Computed values

crystal  space group  theory  remark  energy of mixing from MgZr2In and MgHf2In in the P4/mmm structure [meV/atom]
In3Zr4Hf2Mg3  P-1, No. 2  vdW-DF3-opt1  doubtful: it includes the strain energy of another functional's geometry  -2.021